Task: estimate the r2SCAN+rVV10 result for HfCl4 adsorbed on a full inhibitor layer of aniline (bound by aniline → aniline*; 0.9 per nm²) on amorphous Al2O3 surface with 7.2 F atoms per nm² (1.11 nm² cell) (remark: one patch of a glass that a learned potential made; the slab has a lower form).
Answer: shortest distance from the molecule's Hf to the surface's F 2.21 Å, height of the precursor's Hf above the undisturbed layer's top heavy atom 0.6 Å and net Bader charge of the adsorbed molecule -0.04 e